Within PBE0+SOC, BeSe3Zn2 (P3m1, no. 156) is found to have a calculated energy band gap of 3.4 eV. Within vdW-DF-C09, an Ag-for-Zn substitution (Ag_Zn) in orthorhombic zinc silicon nitride (site fraction 1/8) (remark: doubtful: the moment doesn't fit the electron count, so bands are partly filled on this k-mesh) is found to have a cell spin magnetic moment of 0.699 Bohr magnetons and a maximum site-projected spin moment of 0.184 Bohr magnetons. The (001) facet of Ba2CuO8P2 (C2/m, no. 12) (19.8 Å slab) was studied in r²SCAN (remark: not the ground state), where its surface energy γ equals 0.4 J m⁻². An Y-for-Ba substitution (Y_Ba) (7-fold site) in beta-K2SO4-type barium orthosilicate (site fraction 1/8) was studied in r²SCAN, where its a-axis length equals 7.558 Å, its cell length b equals 5.700 Å, its lattice constant c equals 10.19 Å, its mean distance between the dopant and its 7 nearest neighbours equals 2.457 Å and its change in cell volume per atom equals -1.976 %. Within PBEsol, a vanadium-for-Mo substitution (site 1 of 2) in gamma'-molybdenum monocarbide (site fraction 1/16) is found to have a substitution energy E_sub of 0.3 eV. Within r2SCAN+SOC, a neutral Fr vacancy in FrRbSb3 (Fmmm) (30-atom cell) is found to have a calculated largest energy gap near the Fermi level of 0.430 eV and a calculated energy separation between the highest filled and lowest empty states of 0.000 eV. Within EAM (force field), Co3Ni2Pd (P3m1, no. 156) (remark: without LO-TO splitting) is found to have a highest phonon wavenumber at q = 0 (without LO–TO splitting) of 306 cm-1. C substituting for O (site 1 of 2) in Zr4O (R-3) (1 in 6) was studied in r²SCAN, where its a-axis length equals 5.663 Å, its lattice constant c equals 31.25 Å, its mean distance between the dopant and its 6 nearest neighbours equals 2.271 Å and its change in cell volume per atom equals 0.810 %.